Crystal & Space group & Method & Average interband ε₂ between 800 and 2500 nm \\
\hline
PPt₆Y₂ & #166 & r²SCAN & 40 \\
RhW₂ & #139 & r²SCAN & 39 \\
AsTeY₂ & #194 & r²SCAN+rVV10 & 3.1 \\
Sb₄Sc₅Te & #71 & r²SCAN+rVV10 & 9.6 \\